First-principles data

At the BLYP level, GaMn4Hf5(110) (#123) (film 8.9 angstroms in thickness) shows a density of states within about 0.2 eV of the Fermi level of 1.148 states/eV per atom, a spin polarisation near the Fermi level of -34.36 % and a largest spin moment on one atom of 2.654 μB.
At the DFT (r2SCAN) level, the (110) surface of FeCoPdNi (P4mm) (5.4 Å film) shows a density of states within about 0.2 eV of the Fermi level of 0.757 states/eV per atom, a spin polarisation near the Fermi level of -62.55 % and a largest spin moment on one atom of 3.256 μB.
At the hybrid DFT (HSE06) level, a (100) film of Ni2AuGa (about 9 Å thick (on the ordered crystal's own axes), with Pd for the outermost Ni) shows a density of states within about 0.2 eV of the Fermi level of 0.313 states/eV per atom.
At the r2SCAN+rVV10 level, CrPdO4(100) (#65) (film 9.4 angstroms in thickness) shows a density of states within about 0.2 eV of the Fermi level of 0.353 states/eV per atom, a spin polarisation near the Fermi level of 83.73 % and a largest spin moment on one atom of 2.102 μB.
According to DFT (PBEsol), a (100) thin film of MgCaBa6 (t_film ≈ 10 Å, surface ∥ parent {110}_tet, Li replacing the outermost Ca) has a density of states within about 0.2 eV of the Fermi level of 1.619 states/eV per atom.
At the DFT (r2SCAN) level, Ga3NAsSb (#8) shows a density of states within about 0.2 eV of the Fermi level of 0.099 states/eV per atom.
According to DFT (r2SCAN), Ga2IrZr(110) (#63) (film 7.7 angstroms in thickness) has a density of states within about 0.2 eV of the Fermi level of 0.471 states/eV per atom.
At the SOGGA level, RhMg2Sr (#63) shows a density of states within about 0.2 eV of the Fermi level of 0.501 states/eV per atom.